[LAK] LiCd₂InTeSe₃ (space group Cm) (remark: doubtful: it includes the strain energy of another functional's geometry): enthalpy of mixing ΔH_mix from the I4̄2m end members LiCd₂InTe₄ and LiCd₂InSe₄ = 9.128 meV per atom